Calculated properties

PBEsol gives the band of the O-H stretch of weakly hydrogen-bonded OH bonded to Ga and In (one mode per cell) at the reacting site before the step O-Si(SiCl3)Cl2* + H2O → O-Si(SiCl3)Cl(OH)* + HCl (earlier: Si2Cl6 binds at O-H and loses Cl as HCl; SiCl3 = trichlorosilyl) on a-InGaZnO4 surface at a coverage of 6.9 OH/nm² (1.2 nm² per periodic cell) (remark: not checked against measurements; one small patch, and a learned potential made the glass) an IR band intensity per simulation cell (electric field along the surface normal) of 42 km/mol.
HSE06 on r2SCAN geometries predicts that an O atom (bonded to 3 In and 1 Zn; 3.96 Å from the defect) at interstitial H (charge -1; as a hydroxyl; nearest metals Ga at 2.3 Å, Zn at 2.6 Å, In at 2.7 Å, Ga at 2.7 Å and Ga at 3.0 Å) in amorphous indium gallium zinc oxide with an atomic ratio of In:Ga:Zn = 3:2:1 (remark: such values missed their lab check; a learned potential made the glass; it may ionize in a larger cell; metals trap two of the electrons, and in HSE06 such forms are almost never as stable as charge +1; the sign means little, as η is near 1) has a nuclear quadrupole coupling constant C_Q of ¹⁷O of 2.51 MHz.
r2SCAN+rVV10 predicts that Pca2₁ ZrO2 ((101)-oriented film under +2% epitaxial (biaxial) strain, coherent switching in which polar and spacer layers interchange) has a volume per cation site at the transition state of 34.46 Å³ and a theoretical energy gap (at the transition state) of 4.54 eV.
binary-encounter-Bethe (BEB) theory on G0W0 levels//ωB97X-D3(BJ) gives gaseous BBrI2 (name: bromodiiodoborane) (remark: not checked against measurements) an E(σ_max) for electron-impact ionization of 56 eV.
ωB97M-V/SMD//B3LYP-D4 predicts that the second transition state in the aqueous cleavage of the Si-O bond of Si(OH)2-O in the ring Si(OH)2O(SiH2O)2 (a cluster model of strained SiO2) by HF with H3PO4 (3 further explicit waters, etchant at 1 mol/L, its parts already together, associative path; at this point: Si-O breaks and H transfer) has a WBI(Si–O_leaving) of 0.37, an IAO-derived charge of the silicon center of 1.92 e and an IAO charge on the leaving O of -0.92 e.
r2SCAN with semicore states gives a Ga atom (bonded to 5 O at 1.86 to 2.00 Å) in a-InGaO (In:Ga = 3:1) (pristine, quenched model 7) (remark: such values missed their lab check; a learned potential made the glass) a ⁷¹Ga quadrupolar coupling constant C_Q of 21.4 MHz.
r2SCAN gives one impact of a neutral 25 eV Xe atom on amorphous SiO2 with a free OH surface concentration of 1.4 × 10¹⁴ cm⁻² (at normal incidence, lateral offsets 0.34 Å from O (0.6 Å down from the top) and 1.46 Å from Si (1.2 Å down from the top), surface at 0 K) (remark: not checked against measurements; a longer run might end differently; one trajectory, not a mean; a learned potential made the glass) a lasting energy change of the relaxed slab holding the Xe and whatever left it, at rest, relative to the untouched slab and the free projectile of -0.03 eV.
optB88-vdW//rev-vdW-DF2 predicts that HCOOH(ads) → HCOO(ads) + H(ads) on acetylacetonate-covered Rh(211) (1.7 ligands/nm²) (1.78 nm² cell, acac: acetylacetonate) (remark: the same calculation in rev-vdW-DF2 missed its lab check on clean surfaces' barriers) has an activation energy from the adsorbed reactant of 0.30 eV and an Ea of the reverse step, with the products adsorbed apart as the reference of 1.18 eV.
CCSD(T)//ωB97X-D3(BJ) predicts that the ligand-exchange pathway from SnCl4 + SiF4 to SnCl3F + SiClF3 in the gas phase (remark: not checked against measurements) has an enthalpy change from reactants to products at 298 K of 91.4 kJ mol⁻¹.
r2SCAN+rVV10 gives Y,W:Hf0.5Zr0.5O2, orthorhombic Pbcn, 6.25% Y + 3.12% W on cation sites (unstressed, disorder represented by a single Zr15Hf14Y2WO64 quasirandom cell) (remark: not checked against measurements) a relative energy (polar Pca2_1 phase = 0) of 82.2 meV per formula unit.
HSE06 gives the (Mg_Hf–Ta_Hf) defect complex in hafnia (space group No. 29) (charge 0, spin 1/2, about C1 symmetry, nucleus: O with 1 Mg at 2.10 Å and 2 Hf at 2.24 Å, with the most spin) (remark: this charge is never the stable one; the electron may be partly the host's own) a Np↑ − Np↓ in the atom's PAW sphere of 0.680 electrons.
PBE0-D3(BJ)/SMD//B3LYP-D4 predicts that the aqueous cleavage of the Ta-O bond of TaO(OH)2-OTaO(OH)2 (a cluster model of Ta2O5) by H2PO4⁻ (3 further explicit waters, etchant at 1 mol/L, an alternative to the lowest path found, a path on which the metal first binds the new group) (remark: this method missed its lab check; rough, as a constrained structure stands in for a saddle; the metal has fewer neighbors than in many solids, so may react far more easily than its film; the metal may hold too few waters; ωB97M-V's barriers on metals are below measured ones; forms with a further bridge, which can be much lower, were left out) has an overall free-energy barrier ΔG‡ (25 °C, largest climb from the reactants or any earlier minimum) of 49.6 kJ mol⁻¹.
r2SCAN+rVV10 predicts that an orthorhombic (Pca2_1) ZrO2(111) ferroelectric capacitor with Ru(0001) electrodes at zero bias (6 cation planes thick, hcp Ru strained to fit the film, abrupt single-domain model, polarization counted from cubic fluorite, with 1/2 O removed and 1/2 F added for each outermost cation at its top interface) (remark: not checked against measurements; such voltages were far off in lab checks, mostly with the wrong sign) has a built-in potential at zero displacement field (top minus bottom electron barrier) of -0.14 V.
r2SCAN+rVV10//rev-vdW-DF2 predicts that solid C9H18N3O6Sb (SMILES CN(C)C(=O)[O][Sb]([O]C(=O)N(C)C)[O]C(=O)N(C)C) (molecular crystal, space group P21/c, 4 formula units per primitive cell) (remark: the same calculation in rev-vdW-DF2 missed its lab check on differences between like compounds; melting and decomposition are ignored) has a base-10 logarithm of the vapor pressure in Pa at 25 °C of -8.1, a base-10 logarithm of the vapor pressure in Pa at 125 °C of -1.4, a base-10 logarithm of the vapor pressure in Pa at 175 °C of 0.8, a base-10 logarithm of the vapor pressure in Pa at 225 °C of 2.6 and a sublimation temperature at 1 Torr vapor pressure of 485 K.
PBEsol predicts that antipolar orthorhombic (Pbca) ZrO2 doped with 6.25 cat.% Sr, charge-compensated by oxygen vacancies on 3.12% of the O sites (+2% biaxial strain relative to the polar phase's (001) plane, lowest-energy orientation for this phase, one Zr30Sr2O62 SQS cell) (remark: not checked against measurements) has an energy relative to the polar orthorhombic Pca2_1 film of -25.7 meV per formula unit.
a collision-limit estimate on ωB97M(2)//PBE0-D3(BJ) gives the gas-phase reaction Ta(SiCl3)Cl4 → TaCl4 + SiCl3 (remark: not checked against measurements) a log10 of an upper bound on the high-pressure rate constant in s⁻¹ at 200 °C of -2.0 and a log10 of an upper bound on the high-pressure rate constant in s⁻¹ at 300 °C of 1.8.
rev-vdW-DF2 gives the reaction Ni(CH2CHCH2)(Cp)* → Ni(Cp)* + CH2CHCH2* on Ni/Si-terminated NiSi(111) precovered with 2.6 H per nm² (1.16 nm² cell) (remark: this method missed its lab check on clean surfaces' barriers; the barrier may be too high, as the path starts above the reactants' lowest state; the layer rearranges into a higher form than its reference, and a lower one may exist) an ETS relative to the gas-phase reactant of -0.35 eV and a coverage-induced shift of the transition-state energy from its clean-surface value, both relative to the gas phase of 1.09 eV.
r2SCAN-D4//ωB97X-D3(BJ) predicts that the gas-phase ligand exchange SiH2Cl2 + Si(CH3)3(N(CH3)2) → SiHCl2N(CH3)2 + SiH(CH3)3 (remark: not checked against measurements; part of the path wasn't followed, so the barrier may be higher) has an enthalpy barrier at 298 K with respect to the free reactants on the singlet potential energy surface of 84.9 kJ mol⁻¹.
r2SCAN+rVV10 predicts that the reaction Ge-S + HCl → Ge-Cl + H-S of one molecule with one Ge-S bond in GeS2 in non-crystalline form (product state, one 2.14 Å Ge–S bond chosen for a low-energy product, attacked Ge bonded to 3 S, leaving S bonded to 2 Ge at 104° to the reacting bond) (remark: a learned potential made the glass; the molecule splits at another bond first; the attacked bond doesn't fully break) has a Bader charge on Ge at the site of attack of 1.52 e, a net atomic charge of the leaving S from Bader analysis of -0.35 e, a Bader charge on the Cl atom of the molecule of -0.49 e and a net atomic charge of the transferred H from Bader analysis of 0.11 e.
PBEsol on HSE06 geometries gives Ru_Al in aluminum nitride (charge -1, spin 1, about C3v symmetry, nucleus: Ru with 4 N at 2.11 to 2.13 Å, part of the defect and with the most spin) (remark: the ground state is unsure) a net unpaired spin inside the atomic Voronoi polyhedron of 1.301 electrons.
r2SCAN predicts that S substituting for Si at the coincidence interface of tetragonal MoSi2(110) with Ti-terminated TiN(111) (one solute atom per 0.71 nm², matched at 4:9 surface cells, rotated by 0.1°, TiN strained by 0.9% and 0.6%) (remark: not checked against measurements; an idealized interface, with no sites tried inside the TiN) has an E_seg at the most stable segregation site, relative to a substitutional site in bulk MoSi2 (negative if bound) of -1.25 eV.
a mean-field microkinetic model on RPBE//rev-vdW-DF2 (worse than guessing on published processes) gives thermal ALD of Ru on Ru(0001) from Ru(hfac)2(CO)2, then H2 (doses: 10 Pa for 2 s then 100 Pa for 10 s, with 5 s purges, hfac: hexafluoroacetylacetonate) (remark: this model missed its lab check; the model has no sink for the precursor's carbon, so any that stays limits growth; no growth of Ru; that may be false, as this functional puts deposition too far uphill) a net per-cycle Ru growth at 100 °C of 0.00 atoms/nm², a net per-cycle Ru growth at 200 °C of 0.00 atoms/nm², a net per-cycle Ru growth at 300 °C of 0.00 atoms/nm² and a net per-cycle Ru growth at 400 °C of 0.00 atoms/nm².
r2SCAN gives an O atom (bonded to 2 In, 1 Ga and 1 Zn; 2.90 Å from the defect) at an O vacancy holding one H (charge -1; as H on metal; the missing O was bonded to 3 In and 1 Ga; nearest metals Ga at 2.0 Å, In at 2.3 Å, In at 2.3 Å, In at 2.4 Å and Ga at 2.8 Å) in amorphous indium gallium zinc oxide with an atomic ratio of In:Ga:Zn = 2:3:1 (remark: not checked against measurements; a learned potential made the glass; it may ionize in a larger cell; metals trap two of the electrons, and in HSE06 such forms are almost never as stable as charge +1; includes a lasting rearrangement of the glass; without the cell's charged background, about 0.2 eV higher per unit of positive charge; with the core hole its sign may differ) an O 1s BE shift (initial state only) vs. mean O BE of the defect-free film of -0.40 eV and an initial-state O 1s core-level binding energy shift relative to the same atom in the defect-free structure of 0.08 eV.
harmonic transition-state theory on rev-vdW-DF2 predicts that the reaction Al(CH3CH(CH2)CH3)3* → Al(CH3CH(CH2)CH3)2* + CH3CH(CH2)CH3* on Al-terminated θ-CuAl2(001) precovered with 1.1 iPr-amd per nm² (1.83 nm² cell, iPr-amd: N,N'-diisopropylacetamidinate) (remark: this method missed its lab check on clean surfaces' barriers; an adsorbed state may be short-lived; the layer rearranges into a higher form than its reference, and a lower one may exist; the barrier may be far too high, as the top wasn't joined to the reactant; no saddle, as the path falls straight to the products; may be too fast, as any rise to the separated fragments isn't counted) has a log10 of the forward rate constant in s⁻¹ at 200 °C of 5.2, a log10 of the forward rate constant in s⁻¹ at 300 °C of 6.1 and a log10 of the forward rate constant in s⁻¹ at 400 °C of 6.8.
rev-vdW-DF2 gives solid Dy2(C7H11O4)6 (C7H11O4 has SMILES CCOC(=O)C=C([O-])OCC) (molecular crystal, space group P-1, 2 formula units per primitive cell) a Dy-O bond length (avg.) of 2.380 angstrom, a mean bridged Dy···Dy interatomic distance of 3.933 angstrom, a shortest intermolecular d(O···H) of 2.23 angstrom, a shortest intermolecular d(C···H) of 2.63 angstrom and a minimum intermolecular H–H distance of 2.22 angstrom.
G0W0@ωB97X-D3(BJ)//ωB97X-D3(BJ) gives gaseous Si(OH) (name: hydroxosilicon) (remark: not checked against measurements) a binding energy of the occupied level numbered 1 from the HOMO, degenerate sets counted once of 7.1 eV, a binding energy of the occupied level numbered 2 from the HOMO, degenerate sets counted once of 11.2 eV, a binding energy of the occupied level numbered 3 from the HOMO, degenerate sets counted once of 12.0 eV, a binding energy of the occupied level numbered 4 from the HOMO, degenerate sets counted once of 13.3 eV, a binding energy of the occupied level numbered 5 from the HOMO, degenerate sets counted once of 14.5 eV and a binding energy of the occupied level numbered 6 from the HOMO, degenerate sets counted once of 15.0 eV.
r2SCAN predicts that Mo_Ir in iridium oxide (space group No. 136) has a q_Bader(Mo) of 2.51 e, a Mo magnetic moment of 0.99 μ_B, a trace of the relaxation volume tensor of 2.0 Å³ and a closest Mo-O contact of 1.95 angstrom.
r2SCAN on r2SCAN+rVV10 geometries predicts that a Mo atom (bonded to 2 O and 2 Cl, and to O of the surface) of intact adsorbed MoO2Cl2 on bare (111) surface of cubic bixbyite In2O3 (at a coverage of 0.56/nm²) (remark: at best metastable, as a reacted form is lower) has a Bader charge on Mo in the ground state of 2.54 e.
rev-vdW-DF2 gives F at a subsurface interstitial site of Al-terminated NiAl(100) (F coverage of 1.5 atoms/nm², most favorable site at most 2.15 Å beneath the surface) (remark: this method missed its lab check on pure metals) an E − E(F on surface) of 3.89 eV.
RPBE//r2SCAN+rVV10 predicts that the etch step COF2(g) → COF (on 1 Ge) + F (on 1 Ge) (COF2 breaking its C-F bond) on bare Ge(100), with buckled dimers (p(2×2)) (1.28 nm² cell) (remark: not checked against measurements; the path starts from an adduct; the saddle covers only a later part of the step) has a forward barrier from the adsorbed state of 0.27 eV, a transition-state energy relative to the separated reactants of 0.47 eV and an overall reaction barrier, taken as the greatest climb from any state to one after it of 0.47 eV.
r2SCAN predicts that Zr_Mo in trimolybdenum silicide (space group No. 223) (chemical potentials bounded by the elemental phases or spontaneous vacancy formation, competing compounds not considered) (remark: not checked against measurements) has a defect formation energy of dissolved Zr, Mo-rich chemical potentials, bulk Zr reference of -0.07 eV and a defect formation energy of dissolved Zr, Si-rich chemical potentials, bulk Zr reference of -0.51 eV.
B3LYP-D4/C-PCM predicts that the second saddle point on the pathway for aqueous-phase Si–N cleavage by H3PO4 in a SiF3–NHSiH3 cluster representing silicon nitride (1 further explicit water, etchant at 1 mol/L, associative path; at this point: H transfer) has a r(Si–N_leaving) of 1.778 angstrom and an imaginary-mode frequency νi (magnitude) of 729 cm⁻¹.